{"formula": "orthorhombic Mo3Ti3Si4", "sg": "Amm2, orthorhombic", "xc": "r²SCAN", "remark": "doubtful: it includes the strain energy of another functional's geometry", "formation energy [eV per atom]": -0.6}
{"formula": "Mg6SnZnSe8", "sg": "C2/m", "xc": "SCAN", "remark": "doubtful: it includes the strain energy of another functional's geometry", "formation energy [eV per atom]": -1.1}
{"formula": "monoclinic InScO3", "sg": "Cm, monoclinic", "xc": "DFT-LDA", "formation energy [eV per atom]": -2.8}
{"formula": "trigonal AlGaInP3", "sg": "P3m1, trigonal", "xc": "MACE-MPA-0 (machine-learned potential)", "formation energy [eV per atom]": -0.4}
{"formula": "monoclinic ordered HfS1.2Se0.4Te0.4", "sg": "Cm, monoclinic", "xc": "optB88-vdW", "remark": "doubtful: it includes the strain energy of another functional's geometry", "formation energy [eV per atom]": -1.6}
{"formula": "monoclinic Hf3TeSSe4", "sg": "Cm, monoclinic", "xc": "GGA-PBEsol", "formation energy [eV per atom]": -1.3}
{"formula": "monoclinic AlTlH4", "sg": "C2/c, monoclinic", "xc": "GGA-PBE", "formation energy [eV per atom]": 0.1}
{"formula": "orthorhombic zirconium pentatelluride (ZrTe5)", "sg": "Cmcm, orthorhombic", "xc": "r²SCAN+SOC", "remark": "doubtful: it includes the strain energy of another functional's geometry", "formation energy [eV per atom]": -0.6}
{"formula": "trigonal ordered GaTe0.25Se0.25S0.5", "sg": "P3m1, trigonal", "xc": "rVV10", "remark": "doubtful: it includes the strain energy of another functional's geometry", "formation energy [eV per atom]": -0.5}
{"formula": "hexagonal AlTaN2", "sg": "P-6, hexagonal", "xc": "RPBE", "remark": "doubtful: it includes the strain energy of another functional's geometry", "formation energy [eV per atom]": -0.6}
{"formula": "hexagonal Ag5Co3Ru2", "sg": "P-6m2, hexagonal", "xc": "SevenNet-0 (machine-learned potential)", "formation energy [eV per atom]": 0.2}
{"formula": "trigonal ordered InTe0.25Se0.25S0.5", "sg": "P3m1, trigonal", "case": "P3m1 order with 12% unlike pairs", "xc": "DFT-LDA", "remark": "doubtful: it includes the strain energy of another functional's geometry", "formation energy [eV per atom]": -0.5}
{"formula": "rhombohedral ZnGeS2", "sg": "R-3m, rhombohedral", "xc": "DFT-LDA", "remark": "doubtful: it includes the strain energy of another functional's geometry", "formation energy [eV per atom]": -0.5}
{"formula": "monoclinic Au5In3S4", "sg": "C2/m, monoclinic", "xc": "MACE-MPA-0 (machine-learned potential)", "remark": "doubtful: it relaxed to a cell whose proportions differ from the given one's by over 8%", "formation energy [eV per atom]": -0.1}
{"formula": "trigonal Pb2TaCGe2", "sg": "P3m1, trigonal", "xc": "GGA-PBEsol", "formation energy [eV per atom]": 0.7}
{"formula": "hexagonal WZr3N4", "sg": "P-6m2, hexagonal", "xc": "RPBE", "remark": "doubtful: it includes the strain energy of another functional's geometry", "formation energy [eV per atom]": -1.2}
{"formula": "monoclinic ordered PtGe0.25Si0.75", "sg": "Pm, monoclinic", "xc": "PET-OMat-S (machine-learned potential)", "formation energy [eV per atom]": -0.6}
{"formula": "hexagonal Ge3Sb4", "sg": "P6_3/m, hexagonal", "xc": "DFT-LDA", "formation energy [eV per atom]": 0.3}
{"formula": "trigonal Zn5HgSTe5", "sg": "P3m1, trigonal", "xc": "PET-MAD-S 1.6 (machine-learned potential)", "formation energy [eV per atom]": -0.5}
{"formula": "hexagonal Ni3Mo3Ge2Si", "sg": "P-6, hexagonal", "xc": "GGA-PBE", "remark": "doubtful: it includes the strain energy of another functional's geometry", "formation energy [eV per atom]": -0.3}
{"formula": "SnCdS2", "sg": "P-6m2", "xc": "vdW-DF2", "formation energy [eV per atom]": -0.5}
{"formula": "YIn4N5", "sg": "Immm", "xc": "r²SCAN+rVV10", "remark": "doubtful: it includes the strain energy of another functional's geometry", "formation energy [eV per atom]": -0.4}
{"formula": "NbVSiGe", "sg": "Pmmm", "xc": "GGA-PBE", "formation energy [eV per atom]": -0.2}
{"formula": "tetragonal PdScCu2", "sg": "P4/mmm, tetragonal", "xc": "DFT-LDA", "remark": "doubtful: it includes the strain energy of another functional's geometry", "formation energy [eV per atom]": -0.3}
{"formula": "tetragonal Cu3RuW2Ti2", "sg": "I4mm, tetragonal", "xc": "MACE-MPA-0 (machine-learned potential)", "formation energy [eV per atom]": 0.0}
{"formula": "orthorhombic Ga2Sc2YN5", "sg": "Imm2, orthorhombic", "xc": "PET-MAD-S 1.6+D3(BJ) (machine-learned potential)", "formation energy [eV per atom]": -1.3}
{"formula": "57R-silicon carbide", "sg": "R3m, rhombohedral", "xc": "MACE-MPA-0+D3(BJ) (machine-learned potential)", "formation energy [eV per atom]": -0.3, "experiment": "SiC (β, cubic, F-43m): formation enthalpy -65.3 kJ/mol, or -0.338 eV/atom (298 K)"}
{"formula": "rhombohedral AlInO3", "sg": "R3c, rhombohedral", "xc": "GGA-PBE", "remark": "doubtful: it includes the strain energy of another functional's geometry", "formation energy [eV per atom]": -2.2}
{"formula": "monoclinic Sn2Hg3Pt3", "sg": "Pm, monoclinic", "xc": "PET-OMat-S (machine-learned potential)", "formation energy [eV per atom]": -0.1}
{"formula": "monoclinic ReSnS4", "sg": "P2/m, monoclinic", "xc": "rev-vdW-DF2", "formation energy [eV per atom]": -0.4}
{"formula": "monoclinic Sn3HfS7Se", "sg": "Pm, monoclinic", "xc": "optB88-vdW", "formation energy [eV per atom]": -0.8}
{"formula": "orthorhombic magnesium manganite (MgMn2O4)", "sg": "Fddd, orthorhombic", "xc": "GGA-PBE", "formation energy [eV per atom]": -2.0}